Computed values

alpha-alumina in R-3c, rhombohedral, Zn_Al-N_O, charge +1, spin 1/2, about C1 symmetry, nucleus: Al with 5 O at 1.86 to 1.96 Å and 1 N at 2.03 Å, 2.03 Å from the atom with the most spin
functional: r2SCAN on HSE06 geometries
remark: this charge is never the stable one; the isotropic part lacks core polarization
isotropic ²⁷Al hyperfine coupling a: -21.2 MHz
axial ²⁷Al hyperfine coupling b (A∥ = a + 2b): 0.56 MHz

2H-aluminum nitride, Zn_Al-Zn_Al, charge +1, spin 3/2, about Cs symmetry, nucleus: Al with 4 N at 1.87 to 1.91 Å, 1.91 Å from the atom with the most spin, mean of 2 alike, the lower in isotropic coupling's size of 2 such
functional: r2SCAN on HSE06 geometries
remark: the isotropic part lacks core polarization
isotropic ²⁷Al hyperfine coupling a: -6.96 MHz
axial ²⁷Al hyperfine coupling b (A∥ = a + 2b): 0.30 MHz